[r²SCAN] OV (Pmmn, no. 59): mean linear thermal expansion at 300 K in the full quasi-harmonic approximation by r2SCAN = 8.4 10⁻⁶/K, share of the positive part of the expansion at 300 K that modes with a negative Grüneisen parameter cancel, by r2SCAN = 1 %, mismatch between 17 × 10⁻⁶/K and the mean linear thermal expansion at 300 K by r2SCAN = 8.9 10⁻⁶/K
[r2SCAN+rVV10] CuNaS3Zr (Cmcm, no. 63): net moment = 0.00 μB/atom
[r2SCAN+rVV10] F4O5Tc2 (P-1, no. 2): density = 4.25 g/cm³, energy above competing phases = -2 meV/atom, cohesive energy = 4.60 eV/atom
[Boltzmann equation in r2SCAN] NaS2Ta (P63/mmc, no. 194), temperature: 300: mean lattice thermal conductivity at 300 K by the Boltzmann equation in r2SCAN = 19.32 W/(m K)
[G0W0 with spin-orbit coupling] Ge2ON2 (Cmc21): theoretical band gap = 5.04 eV
[G0W0 with spin-orbit coupling] Al2SrTe4 (I422, no. 97): theoretical band gap = 2.55 eV
[r2SCAN+rVV10] KSbTe (P4/nmm, no. 129): density = 4.32 g/cm³, cohesive energy = 2.49 eV/atom, states at Fermi level = 0.409 per eV per atom
[r2SCAN+rVV10] CuI5Mg2 (Cmcm, no. 63): mean electron mass = 0.61 m_e
[r2SCAN+rVV10] SrTe3 (Pm-3n, no. 223): energy of formation = -0.74 eV/atom
[r2SCAN+rVV10] BiRhTe (P3m1, no. 156): net moment = 0.00 μB/atom
[r²SCAN] Ga3Mg2Pd (Cmcm, no. 63): width of the hyperbolic range of photon energy = 0.00 eV, chroma C* = 2, lightness L* = 88, redness a* = -1, yellowness b* = 1, least plasma energy over polarisations = 4.47 eV
[r²SCAN] F3Ge (P-1, no. 2): net moment = 0.00 μB/atom
[PBE] CaPdSi (Pnma): density = 5.02 g/cm³, energy above competing phases = 40 meV/atom, cohesive energy = 4.14 eV/atom, states at Fermi level = 0.53 per eV per atom
[r²SCAN] Ag2Cl9Cs3Pb2 (Cmce, no. 64): density-of-states mass of the electrons = 0.60 mₑ, electron mass in the lightest direction = 0.40 mₑ, electron mass in the heaviest direction = 1.91 mₑ, electrons' distance to the next band at their edge = 0.90 eV, density-of-states mass of the holes = 0.74 mₑ, hole mass in the lightest direction = 0.37 mₑ
[r²SCAN] AlCaF6Na (P312, no. 149): net moment = 0.00 μB/atom
[r2SCAN+D4] AuIrTe4 (P-3m1, no. 164): volume = 25.0 Å³/atom
[r2SCAN+rVV10] Na2SrSnS4 (Fmm2): static permittivity = 13.7
[HSE06] Be2CaP2 (P-3m1, no. 164): theoretical least direct gap = 2.24 eV
[r²SCAN] Cs2Li5P2 (P-3m1, no. 164): volume = 26.0 Å³/atom
[r²SCAN] VMnCo3Sn (C2/m) (remark: the magnetic order is undecided): largest atomic moment = 3.63 μB, magnetisation = 0.00 T, size of the spin polarisation at Fermi level = 0.0 %, lead of parallel spins over the best other order = -4 meV per magnetic atom
[r²SCAN] scheelite O4SmV, temperature: 300: lattice thermal conductivity in its best direction at 300 K by the Boltzmann equation in r2SCAN = 7.24 W/(m K), mean lattice thermal conductivity with one isotope of each element at 300 K by the Boltzmann equation in r2SCAN = 6.86 W/(m K), share of the heat-carrying phonons' scattering that is by four-phonon collisions at 300 K by the Boltzmann equation in r2SCAN = 3 %, free path beyond which half of the heat is carried at 300 K by the Boltzmann equation in r2SCAN = 33.3 nm, lattice thermal conductivity along a at 300 K by the Boltzmann equation in r2SCAN = 7.24 W/(m K), lattice thermal conductivity along b at 300 K by the Boltzmann equation in r2SCAN = 7.24 W/(m K)
[r2SCAN+rVV10] CsVOF4 (P21/c): net moment = 0.00 μB/atom
[r²SCAN] Cs2SrHfO4 (C2221): net moment = 0.00 μB/atom
[r2SCAN+rVV10] B2LiNa5P4 (P-1, no. 2): energy of formation = -0.48 eV/atom